Computed values

When a Ga dangling bond back-bonded to three N atoms near the interface of SiO2 on the polar faces of GaN (0.7 Å into the GaN from interface 1, the Ga face, (0001), of GaN against SiO2, total charge 0, reaction: Ga• + NH3 → Ga-NH2 + H) is calculated with RPBE (remark: one path at one site in one model; the released atom ends up bonded, not free; not checked against measurements), the initial-state energy on the reaction path, measured from the bare neutral dangling bond and isolated NH3 is 0.14 eV, the transition-state energy relative to the isolated neutral dangling bond and gas-phase NH3 is 1.44 eV and the relative energy of the final state (zero: separated neutral dangling bond and NH3 gas molecule) is 1.41 eV.

When Si dangling-bond defect of the Si_2O≡Si type near the interface of SiO2 on Si(001) (1.2 Å into the Si from interface 1, total charge 0, reaction: Si• + NH3 → Si-NH2 + H) is calculated with DFT (r2SCAN) (remark: one path at one site in one model; the released atom ends up bonded, not free; an end point may not be fully relaxed; not checked against measurements), the initial-state energy on the reaction path, measured from the bare neutral dangling bond and isolated NH3 is -0.07 eV.

We ran LC-ωPBE on a Si DB (back bonds: 2 Ge, 1 Si) near the HfO2/SiO2/Si0.75Ge0.25(001) interface (Si0.75Ge0.25 pseudomorphic to Si) (0.6 Å into the Si0.75Ge0.25 from interface 4, the lower (001) face of Si0.75Ge0.25 against SiO2, total charge 0, reaction: Si• + NH3 → Si-NH2 + H) (remark: one path at one site in one model; the bonds that change differ from those named; the released atom ends up bonded, not free; not checked against measurements) and found that its initial-state energy on the reaction path, measured from the bare neutral dangling bond and isolated NH3 is 0.30 eV, its transition-state energy relative to the isolated neutral dangling bond and gas-phase NH3 is 1.76 eV and its relative energy of the final state (zero: separated neutral dangling bond and NH3 gas molecule) is 1.11 eV.

We ran HISS on a Si dangling bond with mixed back-bonding (two C, one N) near nitrided-SiO2-covered 4H-SiC(11-20) (0.6 Å into the 4H-SiC from interface 1, total charge 0, reaction: Si• + NH3 → Si-NH2 + H) (remark: one path at one site in one model; the bonds that change differ from those named; not checked against measurements) and found that its initial-state energy on the reaction path, measured from the bare neutral dangling bond and isolated NH3 is -0.43 eV, its transition-state energy relative to the isolated neutral dangling bond and gas-phase NH3 is 0.97 eV and its relative energy of the final state (zero: separated neutral dangling bond and NH3 gas molecule) is 0.50 eV.